With r2SCAN+rVV10, we obtain for a free-standing Hf0.5Zr0.5O2 slab (parent phase: polar orthorhombic Pca21, orientation: (100), cation layers: 6) (polarization along c, alternating Hf and Zr planes, 1 O replaced by NH per 26 Å² cell on each surface) (remark: not checked against measurements; sensitive to the arrangement of H) a vacuum level at the polarization's positive face minus that at its negative face of -0.21 eV and a change in ionisation energy from the bare film (from the bulk band edge, mean of both faces) of -1.05 eV.
With r2SCAN on r2SCAN+rVV10 geometries, we obtain for a free-standing HfO2 slab (parent phase: polar orthorhombic Pca21, orientation: (111), cation layers: 5) (polar c axis, F⁻ adsorption on the positive face and H⁺ adsorption on the negative face, 1 of each per 45 Å² surface cell) (remark: not checked against measurements; sensitive to the arrangement of H) a vacuum level at the polarization's positive face minus that at its negative face of 1.43 eV.